First-principles data

With RPBE ΔSCF on r²SCAN+rVV10 geometries, we obtain for a C atom (in CO; bonded to O, and to Ni of the surface) of reacted Cr(CO)6 (split into C5CrO5 (on Ni and Si) and CO (on Ni)) on bare (010) surface of NiSi (space group Pnma, b < a and b < c) (θ = 0.89 nm⁻²) (remark: not checked against measurements; the thin slab distorts; the surface is metastable, as it has a lower form; other products may be lower) a C 1s BE shift (adsorbate-free surface WF added, ref. C bound to O and Cr in Cr(CO)6 gas) of -2.73 eV.

Calculations on a C atom (in C7H5CoO2; bonded to O and Co) of reacted CoCp(CO)2 (inserted into a surface Si-O bond) on dried a-SiO2 slab with a free OH coverage of 1.4 nm⁻² and strained Si exposed at the surface (θ = 0.69 nm⁻²) with r²SCAN ΔSCF on r²SCAN+rVV10 geometries (remark: not checked against measurements; one small patch, and a learned potential made the glass; the surface is metastable, as it has a lower form; other products may be lower; less sure, as electrons probably drifted into a level that the hole pulls down) yield a core-level C 1s binding-energy shift (relative to C bonded to O and Co in gaseous CoCp(CO)2) of 0.53 eV and a final-state (screening) part of the C 1s shift (relative to C bonded to O and Co in gaseous CoCp(CO)2) of -0.79 eV.

With PBEsol ΔSCF on r²SCAN+rVV10 geometries, we obtain for a C atom (in a molecule with no bond to the surface; bonded to 2 C and N) of intact adsorbed aniline on hydroxylated α-Al2O3(0001) slab carrying 15.3 bridging OH groups per square nanometer of surface (θ = 0.73 nm⁻²) (remark: not checked against measurements) a C 1s binding energy shift vs. C bound to N and 2 C in gaseous aniline of -0.63 eV.

Calculations on a C atom (bonded to 1 F at 1.42 Å and 3 Si at 1.85 to 1.89 Å; bonded to the added F; 0.8 Å into the 4H-SiC from the interface) at a C dangling bond (backed by three Si) with added F (charge 0; 0.2 Å into the 4H-SiC from the interface) in a stack of 4H-SiC(11-20) with an overlayer of SiO2 with r²SCAN ΔSCF on HSE06 geometries (remark: atoms' shifts narrowly missed their lab check; one small model of the interface) yield a C 1s XPS peak shift toward higher binding energy relative to the mean line inside defect-free 4H-SiC of 1.83 eV.